Computed values

Within DFT-r2SCAN, NaBeH3 [P2_1/c] is found to have an energy offset between the first and second valence bands of 0.00 eV.